A surface Al atom (bonded to 6 Ru and 3 Al, and to O of the adsorbate; 0.1 Å above the adsorbate-free surface's top heavy atom) beside intact adsorbed SO2 on clean (110) surface of RuAl (surface concentration Γ = 1.00 nm⁻²) was studied in r2SCAN+rVV10, where its shortest Al–Ru bond length equals 2.53 angstrom, its distance from Al to its farthest bonded Ru neighbor equals 2.75 angstrom, its minimum Al–Al bond length equals 2.93 angstrom, its max. Al-Al bond distance equals 2.98 angstrom and its Al–O bond length to the adsorbate equals 1.87 angstrom.